| compound | symmetry | method | remark | result |
|---|---|---|---|---|
| Na2GeVO5 | P4/nmm | HSE06 | - | calculated minimum direct band gap 3.84 eV; crystal density 3.69 g/cc |
| CdTl3SbO5 | P-1 | r2SCAN+rVV10 | - | decomposition energy ΔEd (compound minus competing phases) 42 meV/atom |
| rubidium magnesium hydride (RbMgH3) | Pm-3m | r2SCAN | - | calculated E_gap 2.9 eV |
| W4TbNa5O16 | I4_1/a | r2SCAN+rVV10 | 4f moments left out | magnetic moment 0.0 Bohr magnetons per atom |
| OsKO3 | R-3 | r2SCAN | - | maximum local magnetic moment 1.43 μ_B; magnetic polarization J 0.47 T |
| CrMnCuO6 | P-1 | r2SCAN+U | - | V/N 12 Å^3/atom |
| KRbIF2 | I4/mmm | r2SCAN+rVV10 | - | decomposition energy ΔEd (compound minus competing phases) 36 meV/atom |
| NaHfReH6 | P3m1 | r2SCAN | - | heat of formation -0.2 eV/atom |